DFT results

PH3 on pristine rutile-type GeO2(110), not dissociated, surface concentration 0.93E14 cm-2
functional: r²SCAN+rVV10
E_def,surf: 0.48 eV
adsorbate preparation energy: 0.20 eV
interaction energy (E_int) of the distorted fragments, adsorbate and surface: -1.88 eV
nonlocal dispersion contribution to the adsorption energy: -0.24 eV
adsorption-induced change in zero-point energy: 0.10 eV
highest-frequency harmonic mode of the adsorbate: 2506 cm-1

zinc blende ZnO with Se on 2.08% of the anion sites, stress-free, Zn48O47Se cell
functional: PBEsol
remark: not checked against measurements
lattice parameter a: 4.568 angstrom

C-type yttrium sesquioxide, Zr-vacancy pair (Zr_{Y}–V_{O}), lowest-energy configuration for each charge state
functional: HSE06
remark: the spin is unsure; a doubtful electronic state; not checked against measurements
hydrostatic strain-induced shift in formation energy for charge state q = -1 at ΔV/V = -1.5%, with EF at the valence band maximum: 4 meV
hydrostatic strain-induced shift in formation energy for charge state q = -1 at ΔV/V = +1.5%, with EF at the valence band maximum: -10 meV
ΔEf at -2% biaxial strain in the (001) plane, lowest-energy defect orientation, q = -1, EF = E_VBM: -44 meV
ΔEf at +2% biaxial strain in the (001) plane, lowest-energy defect orientation, q = -1, EF = E_VBM: -89 meV
change in defect formation energy at -1% strain under uniaxial stress along [110] for charge state -1, most favorable orientation, Fermi level at the VBM: -40 meV
change in defect formation energy at +1% strain under uniaxial stress along [110] for charge state -1, most favorable orientation, Fermi level at the VBM: -42 meV

an O vacancy with added S near the interface of amorphous Al2O3 on amorphous In3GaZn2O8, 0.4 Å into the amorphous In3GaZn2O8 from interface 1
functional: r2SCAN
remark: one site in one model; one charge is only metastable; the glass itself may hold the carrier; the passivant doesn't stay bonded at the defect; includes a wider rearrangement of the stack; an unsure charge correction; its depth differs with its charge; the same calculation in HSE06 missed its lab check
+6/+4 trap level above the valence band edge of amorphous In3GaZn2O8: 1.28 eV
+5/+4 trap level above the valence band edge of amorphous In3GaZn2O8: 1.39 eV